Compound, Space group, System, Functional, Workfunction [eV]
NbRhNi, Amm2, "(010) surface, 7.2 Å film", DFT-PBEsol, 4.4